Simulation summary

Compound & Symmetry & System & Method & Remark & Result \\
\hline
C15 CaPd2 & Fd-3m & - & LDA & - & average DOS within approximately ±0.2 eV of the Fermi level 0.584 states/eV per atom \\
Mo4SSeTe6 & - & sheet & vdW-DF-cx & - & average DOS within approximately ±0.2 eV of the Fermi level 0.318 states/eV per atom \\
monoclinic PtPdNi$_2$Ge$_4$ & Pm & - & PW91 & - & average DOS within approximately ±0.2 eV of the Fermi level 0.306 states/eV per atom \\
monoclinic Na$_3$Bi$_2$ & C2/c & uniaxial [100] strain of +2.4% & r²SCAN & doubtful & average DOS within approximately ±0.2 eV of the Fermi level 0.290 states/eV per atom \\
Ti2N & R-3m & - & rev-vdW-DF2 & - & average DOS within approximately ±0.2 eV of the Fermi level 0.841 states/eV per atom; average electron speed at the Fermi level 2.895 10⁵ m/s \\
hexagonal TaMoS$_2$Se$_2$ & P$\bar{6}$m2 & - & LDA & - & average DOS within approximately ±0.2 eV of the Fermi level 0.438 states/eV per atom \\
monoclinic Hf$_3$ZrN$_4$ & C2/m & uniaxial [010] strain of -3% & r²SCAN & - & average DOS within approximately ±0.2 eV of the Fermi level 0.280 states/eV per atom; strain energy per atom 12.90 meV/atom; uniaxial stress (tension positive) -11.80 GPa \\
B2 NiAl & Pm-3m & -1.5% biaxial strain in the (111) plane & LDA & - & average DOS within approximately ±0.2 eV of the Fermi level 0.388 states/eV per atom; average electron speed at the Fermi level 7.295 10⁵ m/s; strain energy per atom 6.874 meV/atom; mean in-plane stress σ$_∥$ (positive = tensile) -6.731 GPa \\
tetragonal Sr$_2$TiTaO$_6$ & P4/mmm & - & TPSS & - & average DOS within approximately ±0.2 eV of the Fermi level 0.218 states/eV per atom \\
rhombohedral TiTaC$_2$ & R$\bar{3}$m & - & WC & - & average DOS within approximately ±0.2 eV of the Fermi level 0.295 states/eV per atom; average electron speed at the Fermi level 6.733 10⁵ m/s \\
Ag2Ga2SeSTe2 & - & sheet & GGA-PBEsol & - & average DOS within approximately ±0.2 eV of the Fermi level 0.328 states/eV per atom \\
ZrTiCl6 & P-31m & - & r²SCAN & - & average DOS within approximately ±0.2 eV of the Fermi level 0.419 states/eV per atom; spin polarization near the Fermi level 75.81 %; maximum site-projected spin moment 0.629 μ_B \\
tetragonal CuBiOTe & P4/nmm & (001) in-plane biaxial strain of +1% & GGA-PBE & doubtful & average DOS within approximately ±0.2 eV of the Fermi level 0.093 states/eV per atom \\
trigonal TaZrS$_3$Te & P3m1 & at p = 0.5 GPa & r2SCAN+D3(BJ) & - & average DOS within approximately ±0.2 eV of the Fermi level 0.525 states/eV per atom \\
hexagonal NiHI & P6$_3$/mmc & uniaxial [0001] strain of -0.75% & LDA & doubtful & average DOS within approximately ±0.2 eV of the Fermi level 0.498 states/eV per atom \\
monoclinic NbWS$_4$ & Cm & - & vdW-DF-C09 & - & average DOS within approximately ±0.2 eV of the Fermi level 0.458 states/eV per atom \\
vanadium disulfide & - & isolated sheet, strained -1.2% along both in-plane axes & r²SCAN & doubtful & average DOS within approximately ±0.2 eV of the Fermi level 0.338 states/eV per atom; spin polarization near the Fermi level -10.71 %; maximum site-projected spin moment 0.727 μ_B \\
hexagonal Mo$_3$CrN$_4$ & P$\bar{6}$m2 & (0001) in-plane biaxial strain of +1.6% & r2SCAN+SOC & - & average DOS within approximately ±0.2 eV of the Fermi level 0.531 states/eV per atom; strain energy per atom 10.35 meV/atom; mean in-plane stress σ$_∥$ (positive = tensile) 10.46 GPa \\
tetragonal CoPd$_2$Ni & P4/mmm & +3% biaxial strain in (110), no Poisson relaxation & LDA & - & average DOS within approximately ±0.2 eV of the Fermi level 1.732 states/eV per atom; spin polarization near the Fermi level -80.17 %; maximum site-projected spin moment 1.988 μ_B \\
orthorhombic ZrTaSi$_2$ & Pmmm & - & GGA-PBEsol & - & average DOS within approximately ±0.2 eV of the Fermi level 0.518 states/eV per atom; average electron speed at the Fermi level 5.760 10⁵ m/s \\
trigonal TaMoSe$_2$Te$_2$ & P3m1 & (0001) in-plane biaxial strain of +1.6% & TPSS & - & average DOS within approximately ±0.2 eV of the Fermi level 0.516 states/eV per atom \\
monoclinic copper(II) bromide & C2/m & (001) in-plane biaxial strain of -0.8% & LDA & - & average DOS within approximately ±0.2 eV of the Fermi level 0.664 states/eV per atom; average electron speed at the Fermi level 3.514 10⁵ m/s \\
orthorhombic TiVSi$_2$ & Immm & - & vdW-DF-cx & - & average DOS within approximately ±0.2 eV of the Fermi level 0.631 states/eV per atom; average electron speed at the Fermi level 4.140 10⁵ m/s \\
Ag2PdAl & P3m1 & at 2.5 GPa & rev-vdW-DF2 & - & average DOS within approximately ±0.2 eV of the Fermi level 0.368 states/eV per atom \\
hexagonal InTaSe$_4$ & P$\bar{6}$m2 & at p = 0.5 GPa & optB88-vdW & - & average DOS within approximately ±0.2 eV of the Fermi level 0.815 states/eV per atom \\
tetragonal CuSiP$_2$ & I$\bar{4}$2d & (001) in-plane biaxial strain of +2.4% & GGA-PBEsol & - & average DOS within approximately ±0.2 eV of the Fermi level 0.578 states/eV per atom \\
rhombohedral RhCo & R$\bar{3}$m & (11$\bar{2}$0) in-plane biaxial strain of +1.2% & GGA-PBE & - & average DOS within approximately ±0.2 eV of the Fermi level 1.474 states/eV per atom; average electron speed at the Fermi level 3.427 10⁵ m/s; spin polarization near the Fermi level -36.11 %; maximum site-projected spin moment 1.939 μ_B; strain energy per atom 4.561 meV/atom; mean in-plane stress σ$_∥$ (positive = tensile) 4.808 GPa \\
cubic Mo$_6$IrPt & Pm$\bar{3}$ & - & GGA-PBEsol & - & average DOS within approximately ±0.2 eV of the Fermi level 1.206 states/eV per atom \\
HgGaTe2 & P-6m2 & - & r2SCAN+D3(BJ) & - & average DOS within approximately ±0.2 eV of the Fermi level 0.130 states/eV per atom \\
orthorhombic NiGe & Pnma & +3% biaxial strain in the (001) plane, other dimensions held & GGA-PBE & - & average DOS within approximately ±0.2 eV of the Fermi level 0.309 states/eV per atom \\
ThCr2Si2-type BaPd$_2$As$_2$ & - & - & SCAN & - & average DOS within approximately ±0.2 eV of the Fermi level 0.407 states/eV per atom \\
monoclinic TiSnP$_2$I$_2$ & Pm & at the lattice parameters of HfSnP$_2$I$_2$ & rev-vdW-DF2 & - & average DOS within approximately ±0.2 eV of the Fermi level 0.452 states/eV per atom \\